Task: estimate the r²SCAN+D3(BJ) result for a neutral Se vacancy (site 7 of 7) in Ga4Al4TeSe7 in P3m1 (48-atom cell, from the pure elements).
Answer: formation energy 3.43 eV

Q: What does BEEF-vdW give for a Se dopant on a S site (Se_S) in Ba2S in #129 (1 in 8)?
A: The density of states N(E) averaged over approximately EF ± 0.4 eV is 0.824 states/eV per atom.